First-principles data

At the DFT (LDA) level, monoclinic FeCoSn₂ (space group P2/m) shows a density of states within about 0.4 eV of the Fermi energy of 0.967 states/eV per atom, a spin polarization near EF of -42.70 % and a maximum atom-resolved spin moment of 1.376 μB.
According to GW (G₀W₀@PBE), tetragonal CsInHf₂O₆ (space group P4/mmm) has a calculated band gap of 0.6 eV.